Calculated properties

At the r2SCAN+rVV10 level, triclinic F2N3OP [P-1, no. 2] shows a mean Bader basin volume V_Bader of P of 3.0 Å3, a mean Bader basin volume V_Bader of O of 18.4 Å3, a mean Bader basin volume V_Bader of N of 13.6 Å3 and a mean Bader basin volume V_Bader of F of 15.4 Å3.
At the r²SCAN level, SrCaInSn [F-43m] shows a mean Bader basin volume V_Bader of Sr of 20.6 Å3, a mean Bader basin volume V_Bader of Ca of 16.2 Å3, a mean Bader basin volume V_Bader of In of 40.5 Å3 and a mean Bader basin volume V_Bader of Sn of 46.0 Å3.
At the r²SCAN level, rhombohedral Co2La3 [R-3c, no. 167] shows a mean Bader basin volume V_Bader of La of 28.7 Å3 and a mean Bader basin volume V_Bader of Co of 23.9 Å3.
At the r²SCAN level, PrMg3 [Fm-3m] shows a mean Bader basin volume V_Bader of Pr of 30.6 Å3 and a mean Bader basin volume V_Bader of Mg of 24.0 Å3.
According to r2SCAN+rVV10, tetragonal BrCl7Fr2 [I4/mmm, no. 139] has a mean Bader basin volume V_Bader of Fr of 45.0 Å3, a mean Bader basin volume V_Bader of Br of 19.3 Å3 and a mean Bader basin volume V_Bader of Cl of 30.3 Å3.
According to r²SCAN, tetragonal Au4In2Rb [I4/mcm, no. 140] has a mean Bader basin volume V_Bader of Rb of 26.1 Å3, a mean Bader basin volume V_Bader of Au of 24.7 Å3 and a mean Bader basin volume V_Bader of In of 20.5 Å3.
At the r²SCAN level, orthorhombic RuSc3 [Cmcm, no. 63] shows a mean Bader basin volume V_Bader of Sc of 15.8 Å3 and a mean Bader basin volume V_Bader of Ru of 36.7 Å3.
According to r²SCAN, Ni3Rh3S8 [R-3m] has a mean Bader basin volume V_Bader of Ni of 11.7 Å3, a mean Bader basin volume V_Bader of Rh of 13.5 Å3 and a mean Bader basin volume V_Bader of S of 18.5 Å3.